Computed values

formula & symmetry & case & functional & remark & result & lab value \\
\hline
LaYAgCu(110) slab & #99 & t$_{film}$ = 7.5 Å & HISS & - & density of states within about 0.2 eV of the Fermi energy 0.647 states/eV per atom & - \\
Ta$_4$AuC$_3$ & #194 & In$_\text{Au}$ center, 16.7% In-doped & HSE12s & - & density of states within about 0.4 eV of the Fermi energy 0.310 states/eV per atom & - \\
Ti3VCN3 & R3m & (11-20) surface, 7.4 Å film & r2SCAN meta-GGA & - & average nearest-neighbor distance ⟨d$_{NN}$⟩ 1.980 Å; geometric slab thickness excluding atomic radii 6.021 Å; shortest interatomic contact 1.891 Å & - \\
PbMn2I6 & C2/m & sheet, 1 layer & DFT-LDA & - & maximum site-projected spin moment 4.312 Bohr magnetons & - \\
Ga$_2$Al$_3$P$_5$ & #119 & neutral O$_\text{i}$ center, supercell size: 50 atoms, reference: pure elements & r2SCAN+D4 & - & ΔE$_f$ -2.0 eV & - \\
ZnHgIn8Sb8Se2 & Cm & - & HSE06 hybrid DFT & doubtful: it includes the strain energy of another functional's geometry & enthalpy of mixing ΔH$_{mix}$ from the R3m end members HgIn$_4$Sb$_4$Se and ZnIn$_4$Sb$_4$Se -3.436 meV atom⁻¹ & - \\
PdAuSn$_8$ & #13 & - & r2SCAN meta-GGA & - & a 6.700 Å; cell parameter along the b axis 13.02 Å; c-axis lattice parameter 6.517 Å; calculated density 8.377 g/cc; average nearest-neighbor distance ⟨d$_{NN}$⟩ 2.828 Å; lattice angle β of the conventional cell 119.1 degrees & - \\
NaAlSi(100) slab & #129 & t$_{film}$ = 10.3 Å & r2SCAN+D3(BJ) & - & density of states within about 0.2 eV of the Fermi energy 0.125 states/eV per atom & - \\
YCoRuGe$_2$(100) slab & #119 & t$_{film}$ = 4.0 Å & r2SCAN meta-GGA & doubtful & maximum site-projected spin moment 1.462 Bohr magnetons & - \\
LaRhNiGa$_2$(100) slab & #129 & t$_{film}$ = 4.3 Å & PBEsol+DMFT & - & computed VBM–CBM gap 0.0 eV & - \\
SrPd2InSn & - & (100) film, about 9 Å thick (on the ordered crystal's own axes) & HSEsol & - & computed VBM–CBM gap 0.0 eV & - \\
PtPdSi & #6 & Co$_\text{Pt}$ center (site 1 of 3), 1 out of 12 & r2SCAN meta-GGA & - & substitutional energy 1.0 eV & - \\
NbPdZn$_2$(110) slab & #123 & t$_{film}$ = 6.1 Å & GGA-PBEsol & - & WF 4.5 eV & - \\
Y$_3$Te$_2$Se & #139 & - & GGA-PBEsol & - & V/N 27 Å^3/atom & - \\
Mo3Ru2Ni & P-6m2 & (11-20) surface, 8.2 Å film & GGA-PBEsol & - & density of states within about 0.2 eV of the Fermi energy 1.104 states/eV per atom & - \\
Ag$_3$Cu$_3$Al & #160 & In$_\text{Ag}$ center (site 3 of 3), 1 out of 12 & BEEF-vdW & doubtful: it includes the strain energy of another functional's geometry & substitutional energy -0.1 eV & - \\
Sb$_2$S$_3$ & #2 & - & vdW-DF3-opt1 & - & computed widest DOS gap near the Fermi level E$_F$ 1.742 eV; computed energy separation between the highest filled and lowest empty states 1.742 eV & Sb2S3 (stibnite, Pnma): band gap = 1.72 eV \\
YGa$_3$Al$_2$(11-20) slab & #164 & t$_{film}$ = 11.3 Å & HSE06 hybrid DFT & - & computed VBM–CBM gap 0.0 eV & - \\
Au2Cu2Sn & P4/mbm & Pb substituting for Sn, 1 in 6 & r2SCAN+SOC & - & density of states within about 0.4 eV of the Fermi energy 0.258 states/eV per atom & - \\
Ca$_4$In$_2$Ga$_2$P$_3$N & #107 & - & MGGAC & doubtful & density of states within about 0.4 eV of the Fermi energy 0.213 states/eV per atom & - \\
1T-HfSe$_2$ & - & Pb$_\text{Hf}$ center, 1 out of 9 & rVV10 & doubtful & substitutional energy 4.0 eV & - \\
Rb$_2$AsP$_2$ & #69 & neutral V$_\text{P}$ center, periodic cell with 30 atoms & r2SCAN+D4 & doubtful & computed widest DOS gap near the Fermi level E$_F$ 0.363 eV & - \\
Ca2CdAsSb & Cmc21 & Bi substituting for Cd, 1 in 6 & DFT-LDA & - & computed widest DOS gap near the Fermi level E$_F$ 0.317 eV; computed energy separation between the highest filled and lowest empty states 0.000 eV & - \\
Ti4SiC2S & Amm2 & - & GGA-PBEsol & - & V/N 12 Å^3/atom & - \\